* Pb4Cd2TeSSe4 [C2]: hybrid DFT (HSE06) mixing energy relative to Pb2CdSSe2 and Pb2CdTeSe2 in the Imm2 structure -0.489 meV/atom